Simulation summary

Q: What does rev-vdW-DF2 give for the reaction IrF6* → IrF5* + F* on Ir(211) precovered with 7.3 NH per nm² (1.09 nm² cell) (remark: this method missed its lab check on clean surfaces' barriers; the layer rearranges into a higher form than its reference, and a lower one may exist; the clean surface's value is doubtful)?
A: The change in apparent activation energy relative to the clean surface, both measured from the gas phase is 0.49 eV.